First-principles data

Ge3SiC [Cm], Al_Si (next to 1 C), 25% Al substitution
functional: r2SCAN-L
DOS within ~0.4 eV of EF: 0.094 states/eV per atom

1T-titanium diselenide [P-3m1]
functional: HLE17
DOS within ~0.4 eV of EF: 0.370 states/eV per atom

VWCr2 [P4/mmm], neutral V-on-W antisite, 32-atom cell
functional: r2SCAN-L
DOS within ~0.4 eV of EF: 0.683 states/eV per atom

Ti3VPdSi3 [Pm], neutral vanadium on the Pd site, periodic cell with 32 atoms
functional: r2SCAN
DOS within ~0.4 eV of EF: 0.719 states/eV per atom

PtPd3Ni4 [C2/m], Au_Pd (next to 8 Ni and 4 Pd), 1 out of 12
functional: BEEF-vdW
DOS within ~0.4 eV of EF: 1.463 states/eV per atom
total spin magnetic moment of the cell: 16.2 μB
maximum atom-resolved spin moment: 0.762 μB

delta-tungsten mononitride, F_N, 25% F substitution
functional: r2SCAN+SOC
DOS within ~0.4 eV of EF: 0.411 states/eV per atom

SnNi2S3 [P-3m1]
functional: r2SCAN
DOS within ~0.4 eV of EF: 0.325 states/eV per atom
spin polarization near the Fermi level: 10.25 %

Ba3Mg2Al7 [C2/m]
functional: r2SCAN
DOS within ~0.4 eV of EF: 0.415 states/eV per atom

SrMg2PtGe [I4mm], Pt_i^×, periodic cell with 25 atoms
functional: optB86b-vdW
DOS within ~0.4 eV of EF: 0.448 states/eV per atom

Pt3NiAl2 [C2/m], Ir_Pt (next to 6 Al, 2 Ni and 4 Pt), 1 out of 18
functional: r2SCAN
DOS within ~0.4 eV of EF: 0.414 states/eV per atom

CaAg2Si2 [I4/mmm]
functional: PBEsol
DOS within ~0.4 eV of EF: 0.291 states/eV per atom

Nb2Mo2S7Se [Pm], N_S (site 2 of 7), 1 out of 14
functional: r2SCAN+rVV10+SOC
DOS within ~0.4 eV of EF: 0.490 states/eV per atom

Y5PtS4 [I4/mmm]
functional: BEEF-vdW
DOS within ~0.4 eV of EF: 0.515 states/eV per atom

MgZr3Ni8 [Cm]
functional: LDA
DOS within ~0.4 eV of EF: 0.809 states/eV per atom

MgNbIrNi [F-43m]
functional: MS-B86bl
DOS within ~0.4 eV of EF: 0.828 states/eV per atom

Hf2Ta6SiGe3 [C2]
functional: PBEsol
DOS within ~0.4 eV of EF: 0.566 states/eV per atom
enthalpy of mixing ΔH_mix from the Fmm2 end members HfTa3Si2 and HfTa3Ge2: 0.623 meV per atom